DFT results

bare Co(0001) surface, inhibitor layer of 3-hexyne (bound by hexyne → C6H9* + ½ H2), 1.47 nm² cell, 0.7 molecules per nm² / r²SCAN+rVV10 / mean interatomic distance of the C-Co bonds to the surface: 2.05 Å / mean net Bader charge of the largest adsorbed fragment per molecule: -0.75 e / dipole moment change per cell with respect to the uninhibited surface (positive end outward = positive): 0.55 e Å